Simulation summary

## LiLuAg (space group No. 189)
DFT-HSE06 results
theoretical band gap: 0.00 eV

## Zr2GeN (space group No. 194)
r2SCAN+SOC results
theoretical band gap: 0.00 eV

## Mg3TaNb2N6 (space group No. 12)
rev-vdW-DF2 results
theoretical band gap: 0.00 eV

## Sb2Se2Te (space group No. 166), ε_[0001] = -3%, uniaxial
r2SCANh results
theoretical band gap: 0.53 eV

## Ge3C (space group No. 115)
DFT (LDA) results
theoretical band gap: 0.00 eV

## Sc4Al3GaO12 (space group No. 2)
DFT-HSE06 results
theoretical band gap: 6.65 eV

## TlPbGaBr6 (space group No. 143)
r2SCANh results
theoretical band gap: 3.19 eV

## VPd3 (space group No. 221), ε_[111] = +1.5%, uniaxial
HISS results
remark: not the ground state
theoretical band gap: 0.00 eV